ruthenium atom replacing tungsten next to a missing selenium atom in a free-standing 2H-WSe₂ monolayer; HSE06 hybrid DFT (remark: such values missed their lab check); donor level (+/0) above Ev 0.17 eV; donor level (+/0) below Ec 1.90 eV; charge-state transition energy E(+1/0) on the absolute vacuum scale -5.30 eV; acceptor level (0/−) above Ev 1.66 eV; acceptor level (0/−) below Ec 0.41 eV; charge-state transition energy E(0/-1) on the absolute vacuum scale -3.81 eV
beta-gallium oxide in No. 12, Li–N defect pair (Li_Ga–N_O), most favourable atomic arrangement for each defect charge; r2SCAN meta-GGA (remark: its two charges lie on unlike sites or axes; not checked against measurements); double donor level (2+/+) above Ev 1.02 eV; rate of change with pressure of ET − EV for the (+2/+1) level 10 meV/GPa; ∂(E_CBM − ε(+2/+1))/∂P 35 meV/GPa
ScAl7N8 in Cm, Sb on Al's site, an ordered alloy, on the 2a site with 4 N neighbours at a mean 1.91 Å; G₀W₀@r²SCAN + r²SCAN relaxation energies (remark: the host's gap may be too narrow; not converged with the cell's size; not checked against measurements); acceptor level (0/−) above Ev 4.55 eV; double acceptor level (−/2−) above Ev 4.69 eV
rutile tin dioxide, Y dopant on a Sn site; HSE06 hybrid DFT (remark: a lower state may be missing; a charge may not be stable; the carriers may be the host's own; the host's gap may be too narrow; not checked against measurements); donor level (+/0) above Ev 0.08 eV; donor level (+/0) below Ec 2.78 eV
sinoite (disilicon dinitride oxide), interstitial H atom; r²SCAN with HSE06 band edges (remark: a lower state may be missing; the host's gap may be too narrow); transition level (+/−) above Ev 3.81 eV; transition level (+/−) below Ec 2.81 eV
hexagonal La2O3 in P-3m1, Ge on La's site; HSE06 hybrid DFT (remark: r2SCAN misplaces the host's 4f levels; the host's gap may be too narrow; this method missed its lab check); transition level (+/−) above Ev 3.39 eV; transition level (+/−) below Ec 1.88 eV
monoclinic tungsten trioxide (WO₃) in No. 14, Mo dopant on a W site; HSE06 hybrid DFT (remark: not converged with the cell's size; less sure for a partly filled d or f shell; the carriers may be the host's own; the host's gap is unsure; a less sure level); transition level (0/2−) above Ev 2.60 eV; transition level (0/2−) below Ec 0.51 eV
β-silicon nitride, P dopant on a Si site, net spin moment: 1 μB for charge -2, 0 μB for charge -3; HISS (remark: it has rearranged away from the named sites; one charge is never the lowest (negative U); this method missed its lab check); triple acceptor level (2−/3−) above Ev 5.28 eV; triple acceptor level (2−/3−) below Ec 1.35 eV
3C-SiC in F-43m, interstitial Pd; r²SCAN with HSE06 band edges (remark: a lower state may be missing; less sure for a partly filled d or f shell); double donor level (2+/+) above Ev 0.45 eV; double donor level (2+/+) below Ec 1.77 eV; donor level (+/0) above Ev 1.13 eV; donor level (+/0) below Ec 1.09 eV
monoclinic hafnium oxide in No. 14, Zr–vacancy defect pair (Zr_Hf–V_O), at the O site with 3 Hf neighbors (average distance 2.08 Å), spin moment 0 μB in the +2 charge state and 1 μB in the +1 charge state; DD-r²SCAN; double donor level (2+/+) above Ev 3.99 eV; double donor level (2+/+) below Ec 2.59 eV
Fe on Mo's site beside a vacancy of S in free-standing monolayer 2H-MoS2; r²SCAN+rVV10 (remark: such values missed their lab check); donor level (+/0) above Ev 0.20 eV; donor level (+/0) below Ec 1.57 eV; charge-state transition energy E(+1/0) on the absolute vacuum scale -5.96 eV; acceptor level (0/−) above Ev 1.28 eV; acceptor level (0/−) below Ec 0.49 eV; charge-state transition energy E(0/-1) on the absolute vacuum scale -4.88 eV
substitutional chlorine on the nitrogen sublattice of an unsupported β-ZrNCl monolayer; HSE06 hybrid DFT (remark: depends on the cell's size; such values missed their lab check); double donor level (2+/+) above Ev 1.91 eV; double donor level (2+/+) below Ec 0.98 eV; charge-state transition energy E(+2/+1) on the absolute vacuum scale -5.52 eV
Si adsorbed on free-standing single-layer 2H-WS₂; r²SCAN+rVV10 (remark: such values missed their lab check); double donor level (2+/+) above Ev -0.02 eV; double donor level (2+/+) below Ec 2.00 eV; charge-state transition energy E(+2/+1) on the absolute vacuum scale -5.97 eV; donor level (+/0) above Ev 0.74 eV; donor level (+/0) below Ec 1.23 eV; charge-state transition energy E(+1/0) on the absolute vacuum scale -5.21 eV
zircon (ZrSiO₄), Bi dopant on a Zr site; G₀W₀@r²SCAN + r²SCAN relaxation energies (remark: spin-orbit coupling matters here, and is left out; the host's gap may be too narrow; not converged with the cell's size; not checked against measurements); donor level (+/0) above Ev 1.93 eV; acceptor level (0/−) above Ev 2.10 eV
zinc-blende GeSi, Ru dopant on a Ge site; DD-RSH-CAM (remark: less sure for a partly filled d or f shell; a charge may not be stable); acceptor level (0/−) above Ev 0.89 eV; acceptor level (0/−) below Ec 0.11 eV
t-zirconia, interstitial Si atom; HSE06 hybrid DFT (remark: a lower state may be missing; the guest may have taken a host atom's site; the host's gap may be too narrow; this method missed its lab check); transition level (4+/0) above Ev 4.77 eV; transition level (4+/0) below Ec 0.97 eV
sphalerite zinc telluride, interstitial Cr atom; HSE06 hybrid DFT (remark: a lower state may be missing; the guest may have taken a host atom's site; spin-orbit coupling matters here, and is left out; less sure for a partly filled d or f shell; this method missed its lab check); donor level (+/0) above Ev 1.87 eV; donor level (+/0) below Ec 0.45 eV
alpha-gallium nitride, interstitial P atom; DD-RSH-CAM (remark: a lower state may be missing; this method missed its lab check); transition level (3+/+) above Ev 2.06 eV; transition level (3+/+) below Ec 1.57 eV; donor level (+/0) above Ev 2.15 eV; donor level (+/0) below Ec 1.48 eV; acceptor level (0/−) above Ev 3.22 eV; acceptor level (0/−) below Ec 0.42 eV
α-Al2O3 in R-3c, Nb on Al's site, in its lowest form at each charge; r2SCAN meta-GGA (remark: not checked against measurements); double donor level (2+/+) above Ev 2.92 eV; rate of change with pressure of ET − EV for the (+2/+1) level -2 meV/GPa; ∂(E_CBM − ε(+2/+1))/∂P 52 meV/GPa
diamond cubic silicon, Ag substitutional, most favourable atomic arrangement for each defect charge; r2SCAN meta-GGA (remark: the spin is unsure); donor level (+/0) above Ev 0.14 eV; rate of change with pressure of ET − EV for the (+1/0) level -1 meV/GPa; ∂(E_CBM − ε(+1/0))/∂P -17 meV/GPa [measured: Si (Fd-3m): defect level above the valence band = 0.32 eV (for Ag, donor)]
Ni on Te's site in free-standing monolayer 2H-MoTe2; rev-vdW-DF2 (remark: such values missed their lab check); double acceptor level (−/2−) above Ev 1.72 eV; double acceptor level (−/2−) below Ec -0.61 eV; charge-state transition energy E(-1/-2) on the absolute vacuum scale -3.36 eV
wurtzite aluminum nitride, Ge dopant on an Al site; DD-RSH-CAM (remark: this method missed its lab check); transition level (+/−) above Ev 5.43 eV; transition level (+/−) below Ec 0.96 eV
anatase TiO2 in I41/amd, Ag on Ti's site; HSE06 hybrid DFT (remark: less sure for a partly filled d or f shell; the host's gap is unsure); transition level (2+/−) above Ev 1.41 eV; transition level (2+/−) below Ec 2.27 eV; double acceptor level (−/2−) above Ev 1.83 eV; double acceptor level (−/2−) below Ec 1.85 eV; triple acceptor level (2−/3−) above Ev 2.63 eV; triple acceptor level (2−/3−) below Ec 1.05 eV
wurtzite zinc oxide in No. 186, Rh dopant on a Zn site; r²SCAN with HSE06 band edges (remark: less sure for a partly filled d or f shell; a charge may not be stable; an unsure finite-size correction; the host's gap may be too narrow); triple donor level (3+/2+) above Ev 0.26 eV; triple donor level (3+/2+) below Ec 2.28 eV